Computed values

RPBE predicts that Ni at the Σ5 (310)[001] symmetric tilt grain boundary in fcc Al (0.99 solute atoms per nm²) (remark: the same calculation in r2SCAN missed its lab check) has a segregation energy from its most stable site in bulk Al (negative if bound) (most stable site) of -0.81 eV.